First-principles data

PBEsol gives a (010)-oriented surface of tantalum oxide (Ta2O5) [Pmmn, orthorhombic] (6.5 Å thick) an electron affinity χ of 3.77 eV. Experiment gives Ta2O5 (phase not stated) an electron affinity of 3.3 eV.
MS2 gives a (11-20)-oriented surface of ordered SnS0.5Se0.5 [R-3m, rhombohedral] (8.3 Å thick) an electron affinity χ of 3.81 eV.
SCAN gives a (010)-oriented surface of Al3As2P [Cc, monoclinic] (11.9 Å thick) an electron affinity χ of 4.41 eV.
PBE gives the (11-20) surface of NaNCO [R3m] (5.2 Å film) an electron affinity χ of 1.43 eV.
LDA predicts that the (010) surface of Zn2SiO4 [Pbam] (9.4 Å film) has an electron affinity χ of 3.47 eV.
LDA predicts that the (11-20) surface of YScAlN3 [P3m1] (9.6 Å film) has an electron affinity χ of 2.55 eV.
WC predicts that the (110) surface of SrH2 [Fm-3m] (8.3 Å film) has an electron affinity χ of 1.88 eV.
HSE06 gives a (11-20)-oriented film of CCaFKO3 (t ≈ 8 Å, outermost O atoms replaced with S) an electron affinity χ of 1.85 eV.
HSE06 predicts that a (110)-oriented surface of tiemannite (HgSe) (6.7 Å thick) has an electron affinity χ of 4.49 eV.
HSE06@PBE predicts that a (11-20)-oriented surface of BrMg2P [R3m, rhombohedral] (8.5 Å thick) has an electron affinity χ of 3.80 eV.
HSE06@PBE predicts that the (100) surface of HfZrO4 [P21] (15.3 Å film) has an electron affinity χ of 3.05 eV.
LDA predicts that the (10-11) surface of R8 Si [R-3] (10.5 Å film, hydrogen-capped) has an electron affinity χ of 3.93 eV.
HSE06@PBE predicts that a (100)-oriented surface of As2MgO6 [P4_2/mnm, tetragonal] (4.5 Å thick) has an electron affinity χ of 5.46 eV.
PBEsol gives a (010)-oriented surface of magnesium zinc oxide (MgZn2O3) [Imm2, orthorhombic] (9.7 Å thick) an electron affinity χ of 4.46 eV.
LDA predicts that a (010)-oriented surface of Ga2GeO7Si [Cm, monoclinic] (4.1 Å thick) has an electron affinity χ of 5.97 eV.
r2SCAN gives a (11-20)-oriented surface of GeSi4Sn [P3m1, trigonal] (slab thickness 6.1 Å, H-passivated) an electron affinity χ of 3.26 eV.
HSEsol gives the (11-20) surface of Ga2BSbAs2 [P3m1] (5.8 Å film) an electron affinity χ of 4.81 eV.
optB88-vdW gives a freestanding sheet of ordered W0.75Mo0.25S1.5Se0.5 [Cm, monoclinic] (1-layer slab) (remark: doubtful) an electron affinity χ of 4.01 eV.
LDA gives a (0001)-oriented surface of α-Ga2O3 (4.5 Å thick) an electron affinity χ of 4.12 eV. When Ga2O3 (β) is measured, the electron affinity is 4 eV (bulk).
HSE06@PBE gives the (100) surface of In2AlP2As [Imm2] (8.3 Å film) an electron affinity χ of 3.64 eV.
PBE gives a (0001)-oriented surface of beta-N4Sn3 (3.4 Å thick) an electron affinity χ of 4.80 eV.
r2SCAN predicts that a freestanding sheet of SSeSn (remark: doubtful) has an electron affinity χ of 5.23 eV.
HSE06@PBE predicts that the (11-20) surface of B2NP [P3m1] (5.8 Å film) has an electron affinity χ of 4.00 eV.
PBE+D3(BJ) gives a sheet of PbCdTe2 [R3m] (2 layers) (remark: doubtful) an electron affinity χ of 4.22 eV.